{"formula": "Cu", "sg": "Fm-3m", "case": "cleavage through a sheet of Nb on Cu sites in the (111) plane, 4.52 Nb per nm² or 1 per 4 primitive cells of the plane, neutral cell, cut between atomic planes 2.06 Å apart", "xc": "RPBE on rescaled r2SCAN geometries", "remark": "not checked against measurements", "change in the rigid work of separation per Nb atom (from the pure crystal's) [eV]": 0.20, "peak traction (in rigid separation, estimated at r2SCAN's peak opening) [GPa]": 18.1, "relative change in the peak traction (from the pure crystal's, estimated at r2SCAN's peak opening) [%]": 4.5}
{"formula": "amorphous SiO2 surface with an OH density of 4.1 nm⁻²", "case": "reaction O-H* + Ge2H6 → O-GeH2(GeH3)* + H2, 1.45 nm² supercell", "xc": "ωB97M-V//r2SCAN+rVV10", "remark": "not checked against measurements; one patch of a glass that a learned potential made; the slab has a lower form", "reaction energy (from the separated reactants to the adsorbed products) [eV]": -0.42, "reaction energy (from the separated reactants to the separated products) [eV]": -0.39, "desorption energy of the gaseous product [eV]": 0.02}
{"formula": "the gas-phase dissociation Al(tBu)2⁺ → Al(tBu) + tBu⁺", "xc": "ωB97M-V//ωB97X-D3(BJ)", "remark": "not checked against measurements", "dissociation energy at 0 K [eV]": 2.11}
{"formula": "an adlayer of OH on Si-terminated Mo5Si3(110)", "case": "1.01 nm² cell", "xc": "optB88-vdW//rev-vdW-DF2", "remark": "not checked against measurements; at best metastable in rev-vdW-DF2", "mean formation energy per adsorbate (15.9 per nm², against H2O(g) and H2(g)) [eV]": -0.77}
{"formula": "Sn interstitial within a freestanding 1T-SnSe2 monolayer", "xc": "hybrid DFT (HSE06)", "remark": "a shallow level, mostly set by the cell's size; depends on the cell's size; the same atoms are lower as another defect; such values missed their lab check", "transition level above valence band (+2/+1) [eV]": 0.60, "transition level below conduction band (+2/+1) [eV]": 0.92, "transition level relative to the vacuum level (+2/+1) [eV]": -5.97}
{"formula": "aqueous conversion of [Ti(C6H6NO6)(OH)(H2O)] (octahedral, singlet, ligand bound by 1 amine N and 3 carboxyl O) to [Ti(C6H7NO6)(OH)2] (octahedral, singlet, ligand bound by 1 amine N and 3 carboxyl O, protonated at carboxyl O)", "case": "balanced by liquid water; ligand, in any protonation state: nitrilotriacetate", "xc": "ωB97M-V/SMD//B3LYP-D4 with 12 explicit outer waters and a learned potential's vibrations", "remark": "not checked against measurements; unsure by about 10 kJ/mol", "standard Gibbs energy change at 25 °C [kJ/mol]": 11.0}
{"formula": "perovskite-type SrTiO3/CaHfO3 superlattice with (110) interfaces", "case": "1 and 1 cation planes in turn, stress-free, space group Ccc2", "xc": "DFT (PBEsol)", "remark": "not checked against measurements", "lowest zone-center optical phonon (40-atom cell, no LO-TO splitting) [cm-1]": 68, "highest zone-center optical phonon (40-atom cell, no LO-TO splitting) [cm-1]": 807}
{"formula": "zincblende AlP", "sg": "F-43m", "case": "substitutional silicon impurity at the phosphorus site (Si_P), net charge -1 per defect, number density 1 x 10^20/cm^3, scattering by free charge carriers excluded", "xc": "PBEsol (partly with r2SCAN force constants) + T-matrix and Boltzmann transport", "remark": "the same calculation in r2SCAN missed its lab check on dopants that give free carriers; the defect's scattering is probably a little low; the change in the bonds probably reaches beyond the atoms calculated", "lattice thermal conductivity at 200 K [W/(m K)]": 121, "lattice thermal conductivity at 400 K [W/(m K)]": 51.3, "lattice thermal conductivity at 600 K [W/(m K)]": 32.0}